DFT results

Ni2GeSi [Pmn21], uniaxially strained by +1% along [100] by DFT (PBE) -> atomic volume 13.0 Å3/atom